With HSE06, we obtain for HfO$_4$Pb$_2$ in Pbam, No. 55 a theoretical VBM–CBM gap of 3.00 eV.

With r2SCAN+rVV10, we obtain for Sc3TiMnP5 in P3m1 a largest site-resolved magnetic moment of 3.74 Bohr magnetons, a saturation magnetic polarisation J$_s$ of 0.00 T, a Fermi-level spin polarization magnitude of 0.00 % and an energy of the lowest non-ferromagnetic order relative to the ferromagnetic state of -136 meV per magnetic atom.

With HSE06, we obtain for O$_7$Os$_2$Y$_2$ in Fd$\bar{3}$m, No. 227 a theoretical VBM–CBM gap of 1.34 eV.

Calculations on Al$_3$GaO$_6$ in Pna2$_1$, No. 33 (ISPIN = 1) with r²SCAN yield a volume of 9.3 Å^3/atom.

Calculations on MnO$_{52}$Ti$_{25}$ in I$\bar{4}$, No. 82 with r2SCAN+U yield a volume of 11.4 Å^3/atom.

Calculations on Ba$_3$IrO$_6$ in R$\bar{3}$, No. 148 with r²SCAN yield a bulk modulus K of 75 GPa.

Calculations on Bi$_2$CsLaNa$_2$ in Pmmn, No. 59 with r²SCAN yield a volume of 40.8 Å^3/atom.

With r2SCAN+rVV10, we obtain for Ag$_2$As$_4$Fe$_3$Hf in P2$_1$/m, No. 11 a volume of 17.2 Å^3/atom.

With r2SCAN+U, we obtain for Sm2Cu3O6 in C2/m a spin-spiral energy gain over the lowest collinear state of 2.5 meV per magnetic atom, a spin rotation per unit length along the spiral propagation direction of 236 ° per nm, a modulation period of the spiral spin structure of 15 Å and a departure from collinearity between the closest mutually rotated neighbouring moments in the spiral of 66 °.

Calculations on Cu$_2$FeLaMnO$_{12}$Tc$_3$ in P1, No. 1 with r2SCAN+U+rVV10 (remark: the magnetic order is undecided) yield a largest site-resolved magnetic moment of 4.11 Bohr magnetons, a saturation magnetic polarisation J$_s$ of 0.00 T and an energy of the lowest non-ferromagnetic order relative to the ferromagnetic state of -164 meV per magnetic atom.

Calculations on the (310) surface of A15 Nb3Ga in Pm-3n with r²SCAN yield an E$_{vac}$ − E$_F$ of 4.02 eV.

With r2SCAN+rVV10, we obtain for Mg$_3$O$_5$Te in P2$_1$, No. 4 a theoretical E$_g$ (direct) of 3.11 eV.

Calculations on PbPd$_9$(113) in P4/mmm, No. 123 with r²SCAN yield an E$_{vac}$ − E$_F$ of 4.70 eV.

Calculations on Mg2SiO4 in Fd-3m with r²SCAN yield a bulk modulus K of 191 GPa. Experiment gives it a bulk modulus of 183 GPa (spinel, isothermal).

Calculations on GeSi$_2$Sn in P2/m, No. 10 with r²SCAN yield a volume of 24.4 Å^3/atom.

Calculations on Al$_2$As$_2$Sn in Amm2, No. 38 with r2SCAN+rVV10 yield a total magnetic moment per atom of 0.00 μB/atom.